Computed values

At the r²SCAN+rVV10 level, a surface Si atom (bonded to 3 Si, and to C of the adsorbate; 0.4 Å below the adsorbate-free surface's top heavy atom) beside intact adsorbed hexafluoroacetylacetone (enol) on clean Si(100)-p(2×2) with buckled dimers (adsorbed at a surface density of 0.85 × 10¹⁴ per cm²) shows a shortest bond length Si-Si of 2.34 Å, a longest bond length Si-Si of 2.37 Å and a bond length Si-C (to the adsorbate) of 1.95 Å. At the r²SCAN+rVV10 level, a surface Si atom (bonded to 2 Si and 4 Ti, and to Si of the adsorbate; 0.1 Å above the adsorbate-free surface's top heavy atom; one of 2 alike) beside reacted SiH2I2 (split into SiH2 (on Si and Ti) and 2 × I (on Ti)) on bare C54-TiSi2(001) (coverage 0.64 per nm²) (remark: the thin slab distorts; the surface is metastable, as it has a lower form; other products may be lower) shows a shortest bond length Si-Si of 2.59 Å, a longest bond length Si-Si of 2.62 Å, a shortest bond length Si-Ti of 2.62 Å, a longest bond length Si-Ti of 2.87 Å and a bond length Si-Si (to the adsorbate) of 2.31 Å.